| formula | space group | functional | volume [Å³/atom] |
|---|---|---|---|
| HfV3 | P4/nmm | HSE06 | 16 |